Simulation summary

TaNb₂P₃ in Cc, (010) slab, 7.0 Å film; WC; work function: 4.01 eV
lithium orthosilicate in P1̄, N_{O} center (site 2 of 4), 1 in 16; HSE03; calculated widest gap near the Fermi level: 3.107 eV; calculated gap between filled and empty levels: 2.121 eV; net spin moment of the cell: 1 μB; largest spin moment on one atom: 0.522 μB
iron carbide, (100) film, about 8 Å thick, with Co for the outermost Fe; PBE; mean distance to the nearest neighbour: 1.928 Å; height between the outermost atoms: 6.575 Å; distance from a replaced site to the nearest atom of the rest of the film: 1.886 Å
Al₈Te₄SeS₃, Vac_{Al} (q = 0) center (site 3 of 4) in a sheet, 32-atom cell; LDA (remark: doubtful); net spin moment of the cell: 0.329 μB; largest spin moment on one atom: 0.047 μB
HfNb2VC4 in R3m, (11-20) surface, 4.7 Å film; PET-MAD-S 1.6 (machine-learned potential); surface energy: 3.65 J/m²
orthorhombic platinum monogermanide, (100) slab, 8.7 Å film; PBEsol (remark: doubtful: it includes the strain energy of another functional's geometry); surface energy: 1.61 J/m²
ScTlSe₂ in R3̄m, (112̄0) slab, 7.8 Å film; PBE; electron affinity: 3.24 eV
Zr2PdZn in P4/mmm, (110) surface, 9.5 Å film; revPBE (remark: doubtful: it includes the strain energy of another functional's geometry); surface energy: 1.40 J/m²
ordered Zr₀.₅Ti₀.₅O₂ in P2₁, (001) slab, 5.1 Å film; r2SCAN; ionization potential: 4.58 eV
titanium in Fm3̄m; PBE; density of states within about 0.2 eV of the Fermi level: 1.631 states/eV per atom; mean Fermi velocity: 3.579 10⁵ m/s
zinc metaphosphate in C2/c, (001) slab, 9.5 Å film; PBE; mean distance to the nearest neighbour: 1.577 Å; distance between the film's outermost nuclei: 9.732 Å; shortest distance between two atoms: 1.472 Å
La₃LuO₄Cl₄ in I4mm; PBE; highest zone-centre vibration of the computed cell: 540.2 cm⁻¹